Task: estimate the PET-MAD-S 1.6+D3(BJ) (machine-learned potential) result for β-Cu2HgI4 in I-42m (-1.2% uniaxial strain along [110]).
Answer: strain energy 0.475 meV/atom and uniaxial stress σ (positive in tension) -0.418 GPa

Task: estimate the r2SCAN result for CdHgS2 in R3m (+1.2% biaxial strain in the (0001) plane).
Answer: strain energy 2.041 meV/atom and half-trace of the in-plane stress tensor (compression negative) 1.155 GPa

Q: What does PBEsol give for In5Al2PAs6 in Imm2 (-0.5% (001) biaxial strain)?
A: The strain energy is 0.358 meV/atom and the half-trace of the in-plane stress tensor (compression negative) is -0.426 GPa.

Task: estimate the PET-OMat-S (machine-learned potential) result for LaCeBr6 in P-6 ([11-20] axis strained by +2%, remaining dimensions unchanged).
Answer: strain energy 1.238 meV/atom and uniaxial stress σ (positive in tension) 0.587 GPa

Task: estimate the PET-MAD-S 1.6 (machine-learned potential) result for CuGaSi in P4/nmm (-3% biaxial strain in the (001) plane).
Answer: strain energy 6.943 meV/atom and half-trace of the in-plane stress tensor (compression negative) -2.383 GPa

Task: estimate the MACE-MPA-0 (machine-learned potential) result for δ-tungsten mononitride in P-6m2 (uniaxial strain ε = +1.5% along [11-20]).
Answer: strain energy 3.609 meV/atom and uniaxial stress σ (positive in tension) 7.681 GPa

Task: estimate the PBE+D3(BJ) result for ordered Cd0.25Hg0.75Br2 in P-42m (-1% (001) biaxial strain).
Answer: strain energy 0.414 meV/atom and half-trace of the in-plane stress tensor (compression negative) -0.176 GPa

Q: What does MACE-MPA-0 (machine-learned potential) give for Fe6PtNi in P4/mmm (-1.5% (110) biaxial strain)?
A: The strain energy is 2.863 meV/atom and the half-trace of the in-plane stress tensor (compression negative) is -2.273 GPa.

Q: What does rigid-ion Morse (force field) give for SnSi2O6 in C2 (-0.8% (001) biaxial strain)?
A: The strain energy is 0.366 meV/atom and the half-trace of the in-plane stress tensor (compression negative) is -0.475 GPa.

Q: What does MACE-MPA-0 (machine-learned potential) give for kyawthuite (bismuth antimonate) (+1.2% shear deformation between [010] and [001])?
A: The strain energy is 0.570 meV/atom and the shear stress component is 1.090 GPa.

Q: What does PBE give for AlBN2 in P-4m2 ((100) biaxial strain, ε∥ = +2%, ε⊥ = 0)?
A: The strain energy is 13.10 meV/atom and the half-trace of the in-plane stress tensor (compression negative) is 12.55 GPa.

Q: What does PET-MAD-S 1.6 (machine-learned potential) give for K4Cl3Br in Pmmm (-1.2% biaxial strain in the (010) plane)?
A: The strain energy is 0.980 meV/atom and the half-trace of the in-plane stress tensor (compression negative) is -0.479 GPa.

Task: estimate the LDA result for a sheet of WSeTe (+4.8% biaxial strain in its plane).
Answer: strain energy 56.82 meV/atom and avg. in-plane σ2D (tension > 0) 5.458 N/m

Q: What does rigid-ion Morse (force field) give for Ti3GeO8 in P3m1 (+2% (11-20) biaxial strain)?
A: The strain energy is 7.313 meV/atom and the half-trace of the in-plane stress tensor (compression negative) is 2.630 GPa.

Q: What does LDA give for berlinite (aluminum orthophosphate) in P3_121 (uniaxial strain ε = +1.5% along [11-20])?
A: The strain energy is 0.450 meV/atom and the uniaxial stress σ (positive in tension) is 0.770 GPa.

Q: What does PBEsol give for gallium orthoniobate (GaNbO4) in C2/m (+1.5% (010) biaxial strain)?
A: The strain energy is 4.768 meV/atom and the half-trace of the in-plane stress tensor (compression negative) is 4.228 GPa.